First-principles data

When Mn(SO4)2 (manganese disulfate) (R3, #146) is calculated with r2SCAN+U, the NV (300 K) is 7.7e+20 cm^-3, the splitting between the top valence band and the next same-spin band is 0.00 eV and the energy offset to the valence-band maximum of the other spin channel is 0.13 eV.
We ran r2SCAN+rVV10 on PuBr4 (plutonium(IV) bromide) (C2/c, #15) and found that its NV (300 K) is 1.3e+20 cm^-3, its splitting between the top valence band and the next same-spin band is 0.04 eV and its energy offset to the valence-band maximum of the other spin channel is 0.21 eV.
When La2TcO6 (P21/c) is calculated with DFT (r2SCAN), the NV (300 K) is 2.3e+20 cm^-3, the splitting between the top valence band and the next same-spin band is 0.00 eV and the energy offset to the valence-band maximum of the other spin channel is 1.68 eV.
We ran DFT (r2SCAN) on YbRe3O12 (P6_3/m, #176) and found that its NV (300 K) is 1e+21 cm^-3, its splitting between the top valence band and the next same-spin band is 0.00 eV and its energy offset to the valence-band maximum of the other spin channel is 0.03 eV.